Simulation summary

DFT (r2SCAN) run on Zn₂Si₂SbAs₃ (C2, #5), (1 1 1̄) surface plane finished: surface energy = 0.70 J/m²
DFT (r2SCAN) run on Zr₃InC₄ (Pm3̄m, #221), (1 0 0) surface plane finished: surface energy = 1.36 J/m²
DFT (r2SCAN) run on Pt₂Ge₃ (Pnma, #62), (3 1 0) surface plane finished: surface energy = 1.12 J/m²
r2SCAN+rVV10 run on ilmenite-type MgTiO₃, (101̄4) surface plane finished: surface energy = 1.35 J/m²
DFT (r2SCAN) run on AlGe (P6₃/mmc, #194), (112̄4) surface plane (remark: perhaps lowered by a distortion) finished: surface energy = 0.18 J/m²
DFT (r2SCAN) run on Nb₂Si (I4/mcm, #140), (1 0 1) surface plane finished: surface energy = 2.50 J/m²
DFT (r2SCAN) run on Ca₂Pd₂Bi (Fdd2, #43), (1 2 0) surface plane finished: surface energy = 0.70 J/m²
r2SCAN+rVV10 run on PbGeS₂ (Pmc2₁, #26), (0 1 0) surface plane finished: surface energy = 0.50 J/m²